{"compound": "Rb5OBr", "space_group": "#15", "method": "r2SCAN+rVV10", "E_form [eV/atom]": -1.0}
{"compound": "C15H12CoN6O3", "space_group": "#2", "method": "r2SCAN+rVV10", "E_form [eV/atom]": 0.0}
{"compound": "sodium metaphosphate (NaPO3)", "space_group": "#2", "experiment": "Na4P4O12 (phase not stated): formation enthalpy -1169.4 kcal/mol (298 K, solution calorimetry)", "method": "r²SCAN", "E_form [eV/atom]": -2.4}
{"compound": "Nb15Ru intermetallic", "space_group": "#221", "method": "r²SCAN", "E_form [eV/atom]": -0.1}
{"compound": "TaSeO5", "space_group": "#1", "method": "r²SCAN", "E_form [eV/atom]": -1.8}
{"compound": "CeNi4B (cerium nickel boride)", "space_group": "#191", "method": "r²SCAN", "E_form [eV/atom]": -0.4}
{"compound": "Hf2NbZn2 intermetallic", "space_group": "#12", "method": "r²SCAN", "E_form [eV/atom]": -0.1}
{"compound": "Cs3Tl3VBr8 (cesium thallium vanadium bromide)", "space_group": "#166", "method": "r2SCAN+U+rVV10", "E_form [eV/atom]": -1.4}
{"compound": "Rb3Y3NpSe8 (rubidium yttrium neptunium selenide)", "space_group": "#166", "method": "r2SCAN+rVV10", "E_form [eV/atom]": -2.0}
{"compound": "Y2Ni2Sn3 intermetallic", "space_group": "#63", "method": "r²SCAN", "E_form [eV/atom]": -0.6}
{"compound": "HfRh5Zn2 intermetallic", "space_group": "#139", "method": "r²SCAN", "E_form [eV/atom]": -0.6}
{"compound": "HfNiRuGa intermetallic", "space_group": "#216", "method": "r²SCAN", "E_form [eV/atom]": -0.6}